tetragonal strontium titanate, Cr<sub>Ti</sub>, charge -1, spin 3/2, about C1 symmetry, nucleus: Ti with 6 O at 1.86 to 2.05 Å, 3.84 Å from the atom with the most spin, mean of 3 alike by PBEsol on HSE06 geometries (remark: not checked against measurements; some of the distortion may be the host's own; its structure isn't quite that of the measured centre) => quadrupole coupling constant eQV_zz/h for titanium-47 3.53 MHz
rutile (titanium dioxide), Ir<sub>Ti</sub>, charge +3, spin 1, about D2h symmetry, nucleus: Ti with 6 O at 1.91 to 2.09 Å, 3.65 Å from the atom with the most spin, mean of 4 alike by PBEsol on HSE06 geometries (remark: not checked against measurements; the ground state is unsure) => quadrupole coupling constant eQV_zz/h for titanium-47 -19.8 MHz
wurtzite aluminum nitride (space group P6<sub>3</sub>mc, No. 186), Ti<sub>Al</sub>-Zn<sub>Al</sub> associate, charge -1, spin 1/2, about Cs symmetry, nucleus: Ti with 4 N at 1.90 to 2.10 Å, part of the defect and with the most spin by HSE06 (remark: not checked against measurements) => quadrupole coupling constant eQV_zz/h for titanium-47 28.2 MHz, electric field gradient asymmetry parameter 0.86